rhombohedral SrB2H6 (R3m, rhombohedral) | r2SCAN+rVV10 | scattering efficiency of the strongest Raman line between 1500 and 3000 cm⁻¹ 402.4 10⁻⁹ per cm and steradian